Simulation summary

1. YAl₄ (space group No. 74): r2SCAN spectral width of the hyperbolic regime 0.00 eV, mean ε2 over 800–2500 nm (interband only, no Drude term) 54
2. CsK₂HgCl₅ (space group No. 71): r²SCAN + SOC valence-band spin splitting 0.00 meV, valence-band linear Rashba/Dresselhaus spin-splitting coefficient 0.00 eV Å, conduction band spin-splitting energy 0.00 meV, linear spin-splitting coefficient of the conduction band 0.00 eV Å